Computed values

BiAsO4 (I4_1/amd, No. 141) by MACE-MPA-0 (machine-learned potential) => B_0 105 GPa
KAg2TlSe2 (P-3m1) by GAM => B_0 23 GPa
CuZnAlSe3 (Cm, No. 8) by SevenNet-l3i5 (machine-learned potential) => B_0 61 GPa
Ba2SrAlO (P4/mmm, No. 123), on the lattice of Ba2SrInO by MACE-MPA-0 (machine-learned potential) => B_0 32 GPa
NiInGaTe4 (I-4) by MACE-MPA-0 (machine-learned potential) => B_0 30 GPa
PdAgZnIn (F-43m) by PET-OMat-S (machine-learned potential) => B_0 99 GPa
MoCo2Ni (I-4m2, No. 119) by SevenNet-l3i5 (machine-learned potential) => B_0 274 GPa
ordered Cd0.25Mg0.5Zn0.25S (P3m1, No. 156) by DFT (r2SCAN) => B_0 63 GPa
VOF (P41212) by DFT-PBEsol => B_0 166 GPa
In3Se3S (R-3m, No. 166) by SevenNet-0 (machine-learned potential) => B_0 49 GPa
FeTi2Te4 (C2/m) by PET-OMat-S (machine-learned potential) => B_0 40 GPa
Ta3V2Mo4 (P-3m1, No. 164) by MACE-MPA-0 (machine-learned potential) => B_0 260 GPa